DFT results

Task: estimate the DFT-HSE06 result for YScO2H2 [P-4m2].
Answer: electron effective mass 0.79 m_e

Task: estimate the vdW-DF3-opt2 result for P₄SeS [P1̄, #2] (remark: doubtful: the gap is so narrow that the bands may be inverted).
Answer: electron effective mass 0.32 m_e